r2SCAN+rVV10 run on delafossite PtCoO2(0001) deposited on tetragonal SnO2(101) (remark: this method failed a lab check: work of separation) finished: ideal work of separation (W_sep) = 3.97 J/m²
r2SCAN+rVV10 run on cubic NaCl(100) deposited on orthorhombic Ca2SnO4(010), lattice match 3 finished: ideal work of separation (W_sep) = 0.580 J/m², shortest film–substrate distance = 2.31 angstrom, interfacial dipole energy = 0.844 eV
r2SCAN+rVV10 run on Fm-3m Ca(111) on P4/mbm Nb3Si2(110) finished: ideal work of separation (W_sep) = 2.54 J/m², shortest film–substrate distance = 2.98 angstrom, ΔΦ (Ca relative to Nb3Si2) = -1.49 eV
r2SCAN+rVV10 run on cubic TiN(100) deposited on fcc Co(111) finished: ideal work of separation (W_sep) = 2.45 J/m², shortest film–substrate distance = 2.04 angstrom, ΔΦ (TiN relative to Co) = -2.34 eV
r2SCAN+rVV10 run on NaCl-type NaI(100) deposited on trigonal CaMg2As2(0001) finished: ideal work of separation (W_sep) = 0.277 J/m², shortest film–substrate distance = 3.08 angstrom, interfacial dipole energy = -0.413 eV
r2SCAN+rVV10 run on Fm-3m Pt(111) on Fm-3m ZrO2(111), fit 2 (remark: this method failed a lab check: work of separation) finished: ideal work of separation (W_sep) = 1.07 J/m²
r2SCAN+rVV10 run on hexagonal AlN(11-20) deposited on rhombohedral Cs2O(0001) finished: ideal work of separation (W_sep) = 0.292 J/m², shortest film–substrate distance = 3.37 angstrom, interfacial dipole energy = 0.939 eV
r2SCAN+rVV10 run on trigonal CaI2(0001) deposited on orthorhombic ZrGeTe4(010) finished: ideal work of separation (W_sep) = 0.139 J/m², shortest film–substrate distance = 3.83 angstrom, interfacial dipole energy = -0.0888 eV
r2SCAN+rVV10 run on orthorhombic BaCl2(001) deposited on hexagonal AcBr3(10-10) finished: ideal work of separation (W_sep) = 0.409 J/m², shortest film–substrate distance = 3.21 angstrom, interfacial dipole energy = -0.837 eV
r2SCAN+rVV10 run on cubic BeS(110) deposited on cubic BAs(110) finished: ideal work of separation (W_sep) = 2.14 J/m², shortest film–substrate distance = 1.97 angstrom, interfacial dipole energy = -0.948 eV
r2SCAN+rVV10 run on Ce(111) on LiYF4(112) (scheelite structure) (remark: this method failed a lab check: a work of adhesion's change between two substrates) finished: separation work = 0.730 J/m², adhesion energy W_ad (capped at twice the metal's surface energy) = 0.729 J/m², θ_c = 119 deg
r2SCAN+rVV10 run on hexagonal Sr(10-10) deposited on cubic SrF2(111) (remark: this method failed a lab check: work of separation) finished: ideal work of separation (W_sep) = 0.505 J/m²
r2SCAN+rVV10 run on hexagonal GaN(11-20) deposited on orthorhombic AlInN2(100) [wurtzite (11-20)], lattice match 3 finished: ideal work of separation (W_sep) = 4.11 J/m², shortest film–substrate distance = 1.92 angstrom, interfacial dipole energy = -0.0393 eV
r2SCAN+rVV10 run on tetragonal MoSi2(001) deposited on cubic LiCl(100) (remark: this method failed a lab check: work of separation) finished: ideal work of separation (W_sep) = 0.304 J/m²
r2SCAN+rVV10 run on P-3m1 TiSe2(0001) on F-43m BeTe(100) (remark: this method failed a lab check: work of separation) finished: ideal work of separation (W_sep) = 0.411 J/m²
r2SCAN+rVV10 run on orthorhombic Y4C5(100) deposited on cubic CaS(100) (remark: this method failed a lab check: work of separation) finished: ideal work of separation (W_sep) = 0.664 J/m²
r2SCAN+rVV10 run on P21/c TaON(100) on I-42m Zr3GeO8(001) finished: ideal work of separation (W_sep) = 3.01 J/m², shortest film–substrate distance = 1.97 angstrom, interfacial dipole energy = 0.150 eV
r2SCAN+rVV10 run on rhombohedral Sb(0001) deposited on tetragonal PbF4(001) (remark: this method failed a lab check: work of separation) finished: ideal work of separation (W_sep) = 2.77 J/m²
r2SCAN+rVV10 run on I41/a BaMoO4(101) on I41/amd TiO2(101) finished: ideal work of separation (W_sep) = 0.918 J/m², shortest film–substrate distance = 2.22 angstrom, interfacial dipole energy = -2.58 eV
r2SCAN+rVV10 run on cubic CaTe(100) deposited on cubic InSb(100), lattice match 2 finished: ideal work of separation (W_sep) = 0.704 J/m², shortest film–substrate distance = 3.19 angstrom, interfacial dipole energy = -0.856 eV
r2SCAN+rVV10 run on cubic SrF2(110) deposited on rhombohedral MoS2(0001), lattice match 2 finished: ideal work of separation (W_sep) = 0.303 J/m², shortest film–substrate distance = 3.14 angstrom, interfacial dipole energy = -0.312 eV
r2SCAN+rVV10 run on tetragonal MoB(001) deposited on cubic AgSbF6(100) (remark: this method failed a lab check: work of separation) finished: ideal work of separation (W_sep) = 0.919 J/m²
r2SCAN+rVV10 run on rhombohedral Sb(0001) deposited on hexagonal LaGa2(0001) finished: ideal work of separation (W_sep) = 1.86 J/m², shortest film–substrate distance = 3.32 angstrom, ΔΦ (Sb relative to LaGa2) = 0.712 eV
r2SCAN+rVV10 run on Fm-3m Pd(100) on Pm-3m TiRu(100) finished: ideal work of separation (W_sep) = 5.26 J/m², shortest film–substrate distance = 2.39 angstrom, ΔΦ (Pd relative to TiRu) = 1.13 eV